First-principles data

formula  theory  result
β-Mo2N(100) on a WC-type MoP(10-11) substrate  r2SCAN+rVV10  W_sep 3.77 J m⁻²; closest atomic contact across the interface 2.18 Å; work function difference (film minus the substrate) -0.423 eV
α-GaGeTe(0001) on a trigonal HfS2(0001) substrate  r2SCAN+rVV10  W_sep 0.223 J m⁻²; closest atomic contact across the interface 3.66 Å; interface dipole barrier -0.489 eV